DFT results

At the r2SCAN level, SrTl (Pm-3m) shows a shear modulus G of 18.6 GPa and a Young's modulus of elasticity of 46 GPa.
According to PET-OMat, harmonic (on a structure that the potential relaxed and DFT didn't), TlBe2Ni4Mn3 (I4/mmm, no. 139) has a MLIP-predicted lowest ω_opt(Γ) (< 0 if imaginary) of 22 cm^-1, a MLIP highest zone-center phonon frequency without the non-analytical correction of 505 cm^-1, a phonon ω_min over cell-doubling q (ML potential, < 0 if imaginary) of 4 cm^-1, a most negative phonon frequency (MLIP, 0 if no imaginary modes) of 0 cm^-1, a maximum phonon frequency (machine-learning potential) of 505 cm^-1 and a first moment of the normalised phonon DOS from a machine-learned potential of 235 cm^-1.
At the r2SCAN level, CuMn3Li2P3 (Imm2, no. 44) shows a magnetization M of 0.00 μ_B/atom.
According to r²SCAN+rVV10, Pr3TiBi5 (P63/mcm) has a bulk modulus of 62 GPa.
At the r2SCAN level, FeCrP2 (P2_1/m, no. 11) shows an enthalpy of formation of -0.44 eV atom⁻¹.
At the r²SCAN+rVV10 level, ordered Rb0.5Na2.5As (P3m1, no. 156) shows an enthalpy of formation of -0.50 eV atom⁻¹.
According to r2SCAN, HfUN2 (I4_1/amd, no. 141) (remark: the magnetic order is undecided) has a magnetization M of 0.44 μ_B/atom.
At the r²SCAN+rVV10 level, GaBa3S4Cl (Pnma, no. 62) shows a mass density of 4.34 g cm⁻³, an energy relative to competing phases of -32 meV per atom and a cohesion energy of 4.79 eV atom⁻¹.
At the PBE level, MgGa3 (Pm-3m) shows a mean atomic volume of 18.8 Å³ per atom.
According to r²SCAN+D3, CaF2·6H2O (P321, no. 150) has a calculated smallest direct band-gap energy E_g,dir of 6.26 eV.
According to r2SCAN, KCr5O2N4 (P-3m1) has an enthalpy of formation of -1.28 eV atom⁻¹.
At the r²SCAN+rVV10 level, AuCa2Sb (Fm-3m, no. 225) (NSP calculation) shows a mean atomic volume of 25.8 Å³ per atom.
At the rev-vdW-DF2 level, Ti2CCl2 (P-3m1) shows a magnetization M of 0.00 μ_B/atom.
According to the learned potential PET-OMATPES, at its own relaxed structure and not DFT's, Gd2CF2 (P-3m1, no. 164) has a V (MLIP-relaxed) of 15.38 Å³ per atom, a ML-potential formation energy at its own relaxed geometry of -2.611 eV atom⁻¹ and an energy above the convex hull after relaxation with a machine-learned potential alone of -90 meV per atom.
According to r2SCAN, AlLuB2O6 (C2/c, no. 15) has a mass density of 6.28 g cm⁻³, an energy relative to competing phases of 32 meV per atom and a cohesion energy of 6.86 eV atom⁻¹.
According to r2SCAN, Ba2NF (Cccm, no. 66) has a mean atomic volume of 23.0 Å³ per atom.